{"formula": "Ge8S3Se4Te", "sg": "Pm", "xc": "DFT-HSE06", "calculated width of the largest electronic gap close to EF [eV]": 1.356, "calculated highest occupied to lowest unoccupied eigenvalue gap [eV]": 1.356}
{"formula": "indium gallium aluminum antimonide InGa3Al2Sb6", "sg": "C2", "case": "neutral Sb-on-Ga antisite defect (SbGa) (site 1 of 3), calculated in a cell of 36 atoms", "xc": "r2SCANh", "calculated width of the largest electronic gap close to EF [eV]": 0.235, "calculated highest occupied to lowest unoccupied eigenvalue gap [eV]": 0.235}
{"formula": "magnesium phosphide MgP2", "sg": "P4_32_12", "case": "substitutional Te on the P site (TeP) (site 1 of 2), 1 of 32 replaced", "xc": "DFT-HSE06", "remark": "doubtful: the k-mesh, or the interpolation on it, may be too coarse", "calculated width of the largest electronic gap close to EF [eV]": 1.563}
{"formula": "SnSi5C6", "sg": "Pmm2", "case": "neutral C-site vacancy (VC) (site 1 of 4), calculated in a cell of 72 atoms", "xc": "DFT (LDA)", "calculated width of the largest electronic gap close to EF [eV]": 0.867, "calculated highest occupied to lowest unoccupied eigenvalue gap [eV]": 0.000}
{"formula": "MgCd4Zn3O8", "sg": "P3m1", "xc": "DFT-HSE06", "calculated width of the largest electronic gap close to EF [eV]": 1.041, "calculated highest occupied to lowest unoccupied eigenvalue gap [eV]": 1.041}
{"formula": "CdZnSeTe", "sg": "Pmn21", "case": "In substituting for Zn, 1 in 8", "xc": "DFT-HSE06", "calculated width of the largest electronic gap close to EF [eV]": 0.932, "calculated highest occupied to lowest unoccupied eigenvalue gap [eV]": 0.000}
{"formula": "indium gallium aluminum nitride In3GaAl2N6", "sg": "R3", "case": "substitutional B on the Ga site (BGa), 1 of 4 replaced", "xc": "r2SCAN0", "calculated width of the largest electronic gap close to EF [eV]": 2.858, "calculated highest occupied to lowest unoccupied eigenvalue gap [eV]": 2.858}
{"formula": "hexagonal GaInO3", "sg": "P6_3/mmc", "case": "substitutional Al on the Ga site (AlGa), 12.5% Al doping", "xc": "DFT-HSE06", "calculated width of the largest electronic gap close to EF [eV]": 3.380, "calculated highest occupied to lowest unoccupied eigenvalue gap [eV]": 3.380, "observed": "undoped GaInO3 (β-Ga2O3 type, C2/m): band gap = 3.3 eV (approximate)"}
{"formula": "Mg3BN3", "sg": "P4/mmm", "case": "Sb substituting for Mg (5-fold site), 1 in 24", "xc": "DFT-r2SCAN", "remark": "doubtful", "calculated width of the largest electronic gap close to EF [eV]": 0.949}
{"formula": "Ga2In4PAs5", "sg": "Pmm2", "xc": "DFT-HSE06", "calculated width of the largest electronic gap close to EF [eV]": 0.653, "calculated highest occupied to lowest unoccupied eigenvalue gap [eV]": 0.653}
{"formula": "Li4HF3", "sg": "Pm-3m", "case": "substitutional Cl on the F site (ClF), 1 of 12 replaced", "xc": "B3PW91", "calculated width of the largest electronic gap close to EF [eV]": 8.391, "calculated highest occupied to lowest unoccupied eigenvalue gap [eV]": 8.391}
{"formula": "LiNaSiH6", "sg": "P312", "case": "neutral Na-on-Si antisite defect (NaSi), calculated in a cell of 72 atoms", "xc": "TASK", "remark": "doubtful: the moment doesn't fit the electron count, so bands are partly filled on this k-mesh", "calculated width of the largest electronic gap close to EF [eV]": 3.802, "calculated highest occupied to lowest unoccupied eigenvalue gap [eV]": 0.000}